Simulation summary

* I$_2$OTh (R3m, rhombohedral): r2SCAN+D3(BJ)-ATM theoretical lowest direct bandgap 1.886 eV